Q: What does r2SCAN meta-GGA give for ordered In0.25Al0.5Ga0.25P0.5Sb0.5 [#1]?
A: The V/N is 26 Å3/atom.